Computed values

WC run on NbAs2 in C2/m, (100) surface, 12.2 Å film finished: vacuum work function = 4.85 eV
HISS run on YNi6Ge6 in P6/mmm, (10-11) surface, 7.7 Å film finished: vacuum work function = 4.76 eV